DFT results

| Crystal | System | Functional | Remark | ¹⁷⁷Hf isotropic hyperfine parameter a_iso [MHz] | ¹⁷⁷Hf anisotropic hyperfine parameter b (A∥ = a + 2b) [MHz] |
|---|---|---|---|---|---|
| monoclinic hafnium(IV) oxide | (Vac_O + Si_Hf) complex, charge -1, spin 1/2, on the O site with 3 Hf at a mean 2.08 Å, about C1 symmetry, nucleus: Hf with 7 O at 2.03 to 2.25 Å, 3.41 Å from the atom with the most spin | PBEsol on HSE06 geometries | the isotropic part lacks core polarization | 18.5 | 0.90 |